Computed values

According to PBE0@PBE, the (100) surface of InAlO3 (C2/m) (18.9 Å film) has an electron affinity of 3.33 eV.
At the PBEsol+D3(BJ) level, an ultrathin sheet of Sb3GaSe4Te2 (remark: doubtful) shows an electron affinity of 4.63 eV.
At the LDA level, a (11-20)-oriented film of sodium yttrium fluoride (~8 Å thick ({110} of the parent cubic lattice), outermost Y replaced by Sc) shows an electron affinity of 2.06 eV.
According to MS2, an ultrathin sheet of rhombohedral WSSe (R3m, #160) (4L) (remark: doubtful) has an electron affinity of 5.74 eV.
At the rev-vdW-DF2 level, an ultrathin sheet of orthorhombic chromium(III) oxychloride (Pmmn, #59) (1L nanosheet) shows an electron affinity of 5.15 eV.
According to revPBE, a (100)-oriented film of GaAlO3 (slab thickness of about 12 Å, indexed in the ordered cell, Al atoms nearest the surface replaced with In) has an electron affinity of 4.08 eV.
According to PBEsol, a (11-20) slab of rhombohedral CuInPI (R3m, #160) (film 14.5 angstroms in thickness) has an electron affinity of 3.84 eV.
At the LDA level, a (100) slab of tetragonal Cd2HgTe3 (I-4m2, #119) (film 7.1 angstroms in thickness) shows an electron affinity of 4.27 eV.
At the PBE0@PBE level, an ultrathin sheet of monoclinic BiSbTe3 (C2/m, #12) (1L nanosheet) shows an electron affinity of 3.80 eV.
According to SCAN, an ultrathin sheet of Cr2BrCl5 (remark: doubtful) has an electron affinity of 4.37 eV.
According to LDA, a sheet of Ge3SSeTe (P3m1) (1 layer) (remark: doubtful) has an electron affinity of 5.66 eV.
At the PBE0@PBE level, a (010) slab of orthorhombic GeSiO4 (Cmmm, #65) (film 6.1 angstroms in thickness) shows an electron affinity of 4.58 eV.
According to PBE, the (010) surface of CdZnO2 (Pmc21) (12.1 Å film) has an electron affinity of 5.03 eV.
According to r²SCAN, a (11-20) slab of rhombohedral CdZnSSe (R3m, #160) (film 4.0 angstroms in thickness) has an electron affinity of 3.53 eV.
Measurements on Al2O3 (phase not stated) find an electron affinity of 1.35 eV. At the PBE level, a (0001) slab of α-alumina (R-3c, #167) (film 4.3 angstroms in thickness) shows an electron affinity of 2.15 eV.
At the PBE+D3 level, a (10-10) slab of rhombohedral MgZnO2 (R-3m, #166) (film 4.4 angstroms in thickness) shows an electron affinity of 3.27 eV.